DFT results

Within r2SCAN, Li₄NBr in P4/mmm, tetragonal is found to have a formation energy per atom of -0.9 eV atom⁻¹.

Within r2SCAN, Be₄Ni₅Si₂ in Immm, orthorhombic is found to have a formation energy per atom of -0.4 eV atom⁻¹.

wurtzite-derived Zn₂PN₃ was studied in r²SCANh, where its formation energy per atom equals -0.6 eV atom⁻¹.

Mn₂EuAsN in Cmcm, orthorhombic was studied in r2SCAN, where its formation energy per atom equals -0.9 eV atom⁻¹.

Ru₂Mo₂TaTi₂ in Pnma, orthorhombic was studied in r2SCAN, where its formation energy per atom equals -0.5 eV atom⁻¹.

Pd₃Cs₂Te₄ in Fmmm, orthorhombic was studied in r²SCAN+rVV10, where its formation energy per atom equals -0.8 eV atom⁻¹.

Be₇C₂N₂ in P-4m2, tetragonal was studied in r2SCAN, where its formation energy per atom equals -0.7 eV atom⁻¹.

Within r2SCAN, Pd₃Ni in P4/mmm, tetragonal is found to have a formation energy per atom of 0.0 eV atom⁻¹.